{"compound": "orthorhombic LaPtGa2Al", "space_group": "Imm2", "method": "r2SCAN", "real relative permittivity (n² − k²) at 633 nm": -6.6, "imaginary relative permittivity (2nk) at 633 nm": 21}